* substitutional nitrogen impurity (N_O) in amorphous Ga2O3, EF at the CBM, chemical potentials referenced to ½N2 and ½O2: r2SCAN meta-GGA (remark: a learned potential made the glass; not checked against measurements, and a related check on crystals missed) standard deviation of the formation energy over sites, charge state +1 0.40 eV, standard deviation of the formation energy over sites, charge state -1 0.31 eV
* F on O's site in amorphous In-Ga oxide (In:Ga = 2:1), Fermi level at the conduction band minimum, against ½F2 and ½O2: DD-PBE0 (remark: a learned potential made the glass; not checked against measurements; some of its traps are shallow in r2SCAN, and may ionise in a larger cell) standard deviation of the formation energy over sites, charge state -1 0.54 eV
* an O vacancy holding two H in amorphous InGaZnO4 of low density (4.75 g/cm³), Fermi level at the conduction band minimum, against ½O2 and ½H2: HSE06 hybrid DFT (remark: a learned potential made the glass; not checked against measurements) standard deviation of the formation energy over sites, charge state +2 0.52 eV, standard deviation of the formation energy over sites, charge state 0 0.50 eV
* F_i in a-In-Ga-Zn-O (In:Ga:Zn = 2:2:1), EF at the CBM, referenced to ½F2: HISS (remark: a learned potential made the glass; not checked against measurements) standard deviation of the formation energy over sites, charge state -1 0.39 eV
* substitutional F at the O site in a-InGaZnO with In:Ga:Zn = 5:1:3, EF at the CBM, chemical potentials referenced to ½F2 and ½O2: HSE06 hybrid DFT (remark: a learned potential made the glass; not checked against measurements; some sites trap no further electrons) standard deviation of the formation energy over sites, charge state +1 0.45 eV
* doubly H-occupied O vacancy in amorphous indium gallium oxide (In/Ga = 1/1), EF at the CBM, chemical potentials referenced to ½O2 and ½H2: r2SCAN meta-GGA (remark: a learned potential made the glass; not checked against measurements) standard deviation of the formation energy over sites, charge state +2 0.31 eV, standard deviation of the formation energy over sites, charge state 0 0.21 eV
* interstitial H in amorphous Ga-Zn oxide (Ga:Zn = 5:1), Fermi level at the conduction band minimum, against ½H2: r2SCAN meta-GGA (remark: a learned potential made the glass; not checked against measurements) standard deviation of the formation energy over sites, charge state +1 0.21 eV, standard deviation σ of the site-resolved formation energies at charge -1 (hydridic H only at charge -1) 0.30 eV
* interstitial O in amorphous In-Ga oxide (In:Ga = 3:1), Fermi level at the conduction band minimum, against ½O2: HISS (remark: a learned potential made the glass; not checked against measurements, and a related check on crystals missed) standard deviation of the formation energy over sites, charge state 0 0.13 eV, standard deviation of the formation energy over sites, charge state -2 0.37 eV
* single hydrogen atom at an oxygen vacancy site in amorphous In-Ga-Zn oxide, cation ratio In:Ga:Zn = 1:3:6, EF at the CBM, chemical potentials referenced to ½O2 and ½H2: HSE06 hybrid DFT (remark: a learned potential made the glass; not checked against measurements; some of its traps are shallow in r2SCAN, and may ionise in a larger cell) standard deviation of the formation energy over sites, charge state -1 0.34 eV
* substitutional nitrogen impurity (N_O) in amorphous In2O3, EF at the CBM, chemical potentials referenced to ½N2 and ½O2: r2SCAN meta-GGA (remark: a learned potential made the glass; not checked against measurements, and a related check on crystals missed) standard deviation of the formation energy over sites, charge state +1 0.47 eV, standard deviation of the formation energy over sites, charge state -1 0.24 eV
* substitutional N at the O site in a-InGaZnO with In:Ga:Zn = 5:1:6, EF at the CBM, chemical potentials referenced to ½N2 and ½O2: HSE06 (relaxed in HSE06) (remark: a learned potential made the glass; not checked against measurements, and a related check on crystals missed) standard deviation of the formation energy over sites, charge state +1 0.50 eV, standard deviation of the formation energy over sites, charge state 0 0.21 eV, standard deviation of the formation energy over sites, charge state -1 0.30 eV
* Cl dopant at the O site of amorphous In-Zn-O with cation ratio In:Zn = 2:1, EF at the CBM, chemical potentials referenced to ½Cl2 and ½O2: HISS (remark: a learned potential made the glass; not checked against measurements; the sites that gave a value needn't be typical; some sites trap no further electrons; some of its traps are shallow in r2SCAN, and may ionise in a larger cell) standard deviation of the formation energy over sites, charge state -1 0.86 eV